FeCu3S4 [#121] was studied in HSE06, where its formation energy equals -0.34 eV per atom.
Lu8Bi7SbO32 [C2] was studied in r2SCANh, where its formation energy equals -2.21 eV per atom.
Within r2SCAN+U, Ti2GeO6 [#72] is found to have a formation energy of -2.71 eV per atom.
Co2TaB3 [#62] was studied in r²SCAN, where its formation energy equals -0.50 eV per atom.
Within r²SCAN, LaLuO2 [R-3m] is found to have a formation energy of -3.12 eV per atom.
Within r2SCAN+U, V3TiO9 [#14] is found to have a formation energy of -2.53 eV per atom.
Within r2SCAN+rVV10, BiAl8As7 [#216] is found to have a formation energy of -0.49 eV per atom.
Ag3Er2CsTe5 [#63] was studied in r2SCAN+rVV10, where its formation energy equals -1.02 eV per atom.
Ga24Al7BN32 [P1] was studied in r2SCANh, where its formation energy equals -0.88 eV per atom.
Within r2SCAN+rVV10, Pd5Te7 [#12] is found to have a formation energy of -0.25 eV per atom.
Within vdW-DF-cx, 2H-WSe2 is found to have a formation energy of -0.56 eV per atom. As measured, it has a formation enthalpy of -190.2 kJ/mol (298.15 K, third-law evaluation of vapour pressures at 1173-1423 K, uncertainty 10 kJ/mol, Knudsen effusion).
Within r2SCAN+rVV10, Tl2Sn2S5 [C2/c] is found to have a formation energy of -0.51 eV per atom.